* am-SiO₂ with a surface OH concentration of 4.1 per nm², surface Si atom (bonded to 3 O, and to O of the adsorbate; 3.5 Å below the adsorbate-free surface's top heavy atom) beside reacted HCHO (inserted into a surface Si-O bond), surface concentration Γ = 0.69 nm⁻²: r2SCAN on r2SCAN+rVV10 geometries (remark: one small patch, and a learned potential made the glass; the surface is metastable, as it has a lower form; other products may be lower) Bader charge of Si (ground state) 3.23 e, Bader charge of Si (with the core hole, counting its charge) 3.49 e
* bare Si(100) p(2×2) surface with tilted dimers, Si atom (in Br3Si; bonded to 3 Br, and to Si of the surface) of reacted SiBr4 (split into Br3Si (on Si) and Br (on Si)), surface concentration Γ = 0.85 nm⁻²: r2SCAN on r2SCAN+rVV10 geometries (remark: other products may be lower) Bader charge of Si (ground state) 1.58 e, Bader charge of Si (with the core hole, counting its charge) 0.63 e, adsorbate's gain of Bader electrons with the core hole (which overstates the charge transfer) 0.53